First-principles data

CdIr2Sn2 (P-3m1, No. 164), (0001) in-plane biaxial strain of +3%; CHGNet 0.3.0 (machine-learned potential) (remark: without LO-TO splitting); highest Γ-point phonon frequency 136 cm^-1
TiIr7 (Fm-3m), +2% biaxial strain in the (001) plane, other dimensions held; GFN1-xTB (tight binding) (remark: without LO-TO splitting); highest Γ-point phonon frequency 154 cm^-1
CdPb3S3Se (R3m, No. 160); r²SCAN (remark: without LO-TO splitting); highest Γ-point phonon frequency 274 cm^-1
ZnO (P63mc, No. 186), (11-20) in-plane biaxial strain of -0.5%; HSE (remark: without LO-TO splitting); highest Γ-point phonon frequency 581 cm^-1
ZrSe (P4/nmm, No. 129), in the ZrS lattice; HSE (remark: without LO-TO splitting); highest Γ-point phonon frequency 257 cm^-1
Zr2Nb2Pd (I4/mmm, No. 139); GGA-PBEsol (remark: without LO-TO splitting); highest Γ-point phonon frequency 227 cm^-1
ordered Sn0.25Si0.75 (Pmmn, No. 59), (010) in-plane biaxial strain of -2.25%; PET-OMat-S (machine-learned potential) (remark: without LO-TO splitting); highest Γ-point phonon frequency 496 cm^-1
Y2BiO2 (I4/mmm, No. 139), (100) in-plane biaxial strain of +1.2%; r²SCAN (remark: without LO-TO splitting); highest Γ-point phonon frequency 536 cm^-1
TaW4 (R-3m); MACE-MPA-0 (machine-learned potential) (remark: without LO-TO splitting); highest Γ-point phonon frequency 194 cm^-1
Ni3Co2Cu (P-3m1, No. 164), in the Ti3Co2Cu lattice; PET-OMat-S (machine-learned potential) (remark: without LO-TO splitting); highest Γ-point phonon frequency 181 cm^-1
TiPtS2Se2 (P3m1, No. 156); optB88-vdW (remark: without LO-TO splitting); highest Γ-point phonon frequency 327 cm^-1
ordered SrS0.25Se0.75 (Cmmm, No. 65); GGA-PBEsol (remark: without LO-TO splitting); highest Γ-point phonon frequency 194 cm^-1
Ti3MoCuNi (I4/mmm, No. 139), +2% biaxial strain parallel to (110), zero out-of-plane strain; r²SCAN (remark: without LO-TO splitting); highest Γ-point phonon frequency 272 cm^-1
AtCl3 (Cmc21, No. 36), shear strain of +1.8% between the [100] and [001] directions; r²SCAN+D3(BJ) (remark: without LO-TO splitting); highest Γ-point phonon frequency 320 cm^-1
MgYScPd2 (I-4m2, No. 119); GGA-PBEsol (remark: without LO-TO splitting); highest Γ-point phonon frequency 331 cm^-1
MgHg2Zn2Se5 (I-4m2); PET-MAD-S 1.6 (machine-learned potential) (remark: without LO-TO splitting); highest Γ-point phonon frequency 319 cm^-1
PtNi7 (Fm-3m); EAM (force field) (remark: without LO-TO splitting); highest Γ-point phonon frequency 310 cm^-1
ordered HgSe0.4Te0.6 (R3m, No. 160), uniaxial [1-100] strain of +1.5%, laterally clamped; SevenNet-l3i5 (machine-learned potential) (remark: without LO-TO splitting); highest Γ-point phonon frequency 154 cm^-1
LiMgAuSe2 (Pccm, No. 49); SevenNet-l3i5 (machine-learned potential) (remark: without LO-TO splitting); highest Γ-point phonon frequency 314 cm^-1
NbNiSn (F-43m, No. 216), 4.5 GPa; GGA-PBEsol (remark: without LO-TO splitting); highest Γ-point phonon frequency 236 cm^-1
Ti4GeC2S (P-6m2, No. 187); PET-OMat-S (machine-learned potential) (remark: without LO-TO splitting); highest Γ-point phonon frequency 611 cm^-1
ordered MgSiP1.5As0.5 (C2, No. 5); GGA-PBEsol (remark: without LO-TO splitting); highest Γ-point phonon frequency 474 cm^-1
ordered Ti2.5Hf0.5Sb (P-4m2, No. 115); PET-OMat-S (machine-learned potential) (remark: without LO-TO splitting); highest Γ-point phonon frequency 280 cm^-1
Nb4TaC2N3 (P-6m2, No. 187); GGA-PBEsol (remark: without LO-TO splitting); highest Γ-point phonon frequency 698 cm^-1